With DFT-PBEsol, we obtain for cubic Hf<sub>3</sub>SnC [#221] a net magnetization of 0.00 Bohr magnetons per atom.

With r²SCAN+rVV10, we obtain for orthorhombic Ba<sub>7</sub>PbCl<sub>16</sub> [#47] a net magnetization of 0.00 Bohr magnetons per atom.